V_O in amorphous In-Ga-O (In:Ga = 1:1 at. ratio), mean over O sites bonded to 2 In + 2 Ga / r2SCAN (remark: a learned potential made the glass; not checked against measurements) / relative energy with respect to the average oxygen site, charge +2: -0.14 eV
antipolar orthorhombic Pbca Hf0.5Zr0.5O2 with 3.12% uncompensated O vacancies on the O sites, stress-free, one quasi-random Hf16Zr16O62 cell / r2SCAN (remark: not checked against measurements) / energy difference from the polar Pca2_1 phase, E − E(Pca2_1): -15.4 meV per formula unit
clean (-111) face of HfO2 in the monoclinic phase, C atom (in C9H17HfN2; bonded to H, 2 C and Hf; one of 5 alike) of the adsorbed product of the step HfCp(NMe2)3 → Hf(C5H5)(NMe2)2* + NMe2*, coverage 0.76 per nm² / PBEsol ΔSCF on r2SCAN+rVV10 geometries (remark: its lab check passed, but had no case like this; the product may have lower forms) / EB(C 1s) (adsorbate-free surface E_vac = 0, calibrated to one experimental line): 290.03 eV
Σ15 (5-12)[11-2] symmetric tilt grain boundary in fluorite CoSi2 / r2SCAN (remark: may include another fault beside the boundary; a lower structure may exist) / largest interstitial void radius, measured to the nearest nucleus: 2.40 Å
vapor-phase ligand metathesis of CuI with SiH2Cl2 giving CuCl and SiH2ClI / r2SCAN-D4//ωB97X-D3(BJ) (remark: not checked against measurements; the saddle lies below the separated products) / ΔH‡ (298 K, singlet path, vs. separated reactants): -35.1 kJ mol⁻¹
HF/Si(111):CH3, with each top-layer Si bonded to a single CH3, coverage 0.87 per nm², intact / r2SCAN+rVV10 / minimum nonbonded H(ads)···C(surf) distance: 2.20 Å / maximum adsorption-induced F–H bond length change: 0.007 Å
CH3C(O)CH2O(ads) → CH2C(O)CH2O(ads) + H(ads) on the Cu(111) surface / optB88-vdW//rev-vdW-DF2 (remark: not checked against measurements) / energy change of the surface reaction, each species adsorbed on its own: 0.52 eV
pair of neutral Fe and Tl atoms in vacuum, lowest electronic state found, spin-unrestricted / scalar-relativistic r2SCAN / net unpaired electron count at an internuclear distance of 0.8 Å: 1 / net unpaired electron count at an internuclear distance of 1 Å: 5 / net unpaired electron count at an internuclear distance of 1.1 Å: 5 / net unpaired electron count at an internuclear distance of 1.2 Å: 5
molybdenum phosphide (P-6m2, no. 187), freestanding 0.8-nm-thick (0001)-oriented thin film, 5 atomic layers, both faces Mo-terminated, 300 K, current along [11-20], by projection on atomic spheres / r2SCAN (remark: magnetic here, unlike the bulk, perhaps spuriously; functionals differ widely on its moments) / relative contribution of atomic layer 1 from the top (molybdenum) to the ballistic conductance: 32.8 % / relative contribution of atomic layer 2 from the top (phosphorus) to the ballistic conductance: 1.1 % / relative contribution of atomic layer 3 from the top (molybdenum) to the ballistic conductance: 32.2 %
tetragonal SrTiO3 (I4/mcm), vacancy of O next to a vacancy of Ti, charge -1, spin 1/2, on the O site with 4 Sr and 2 Ti at a mean 2.49 Å, about C1 symmetry, nucleus: Sr with 11 O at 2.49 to 2.92 Å, 2.49 Å from the atom with the most spin / r2SCAN on HSE06 geometries (remark: this charge is never the stable one; some of the distortion may be the host's own) / CQ(⁸⁷Sr): -27.1 MHz / N↑ − N↓ in the atom's Voronoi cell: -0.004 electrons
pair of neutral Cd and La atoms in vacuum, lowest electronic state found, relative to the separate atoms / scalar-relativistic MP2 (remark: not checked against measurements) / V(r = 3 Å): -0.076 eV
gaseous AcOnBu, name: butyl acetate / ωB97M-V without VV10//ωB97X-D3(BJ) / total dipole moment: 2.14 D / electronic contribution to the mean static polarizability: 12.5 Å³
[Ca(H2O)8]²⁺ + C2H6O7P2²⁻ = [Ca(C2H6O7P2)(H2O)5] + 3 H2O (aqueous), ligand, in any protonation state: 1-hydroxyethane-1,1-diphosphonate / ωB97M-V/SMD//B3LYP-D4 with 12 explicit outer waters (remark: this method missed its lab check; the method's mean absolute error on like measurements is 1.8 log units) / log K for binding at 25 °C: 6.1 / ΔG°_rxn(25 °C): -34.8 kJ mol⁻¹
4H-silicon carbide (P6_3mc, no. 186), B interstitial defect, 4H polytype, charge +2, spin 1/2, about C3v symmetry, nucleus: C with 1 B at 1.67 Å and 4 Si at 1.94 to 2.02 Å, 1.67 Å from the atom with the most spin, mean of 3 alike / r2SCAN on HSE06 geometries / N↑ − N↓ in the atom's Voronoi cell: 0.043 electrons
amorphous Ga-Zn oxide (Ga:Zn = 2:1), Ga atom (bonded to 4 O at 1.82 to 1.86 Å) (the lower in coupling of 2 such), defect-free, quenched sample 1 / r2SCAN (remark: such values missed their lab check; a learned potential made the glass) / ⁷¹Ga quadrupolar coupling constant C_Q: -6.0 MHz / EFG tensor asymmetry: 0.81
a-InGaZnO (In:Ga:Zn = 1:1:4), Zn atom (bonded to 4 O at 1.97 to 2.07 Å), defect-free, quenched sample 2 / HSE06 on r2SCAN geometries (remark: such values missed their lab check; a learned potential made the glass; the sign means little, as η is near 1) / ⁶⁷Zn quadrupolar coupling constant C_Q: 16.6 MHz